DFT results

formula  space group  system  method  remark  result
Si2GeSn  Imm2  neutral Si vacancy (next to 1 Ge, 1 Si and 2 Sn), 32-atom cell, from the pure elements  DFT-r2SCAN  doubtful: it includes the strain energy of another functional's geometry  defect formation enthalpy ΔHf 1.70 eV
ruthenium metal  No. 166  (0001) surface plane, 4.3 Å thick film  OFR2  -  density of states within about 0.2 eV of the Fermi energy 1.367 states/eV per atom
half-Heusler ZrPdGe  F-43m  -  DFT-PBEsol  -  theoretical widest gap in the density of states around EF 0.684 eV; theoretical occupied-unoccupied gap 0.684 eV
PdAu4SnAs2  No. 71  -  DFT-PBEsol  doubtful: the cell and its end members may not have kept one structure  mixing energy relative to Au5SnAs2 and Pd5SnAs2 in the Immm structure -5.408 meV/atom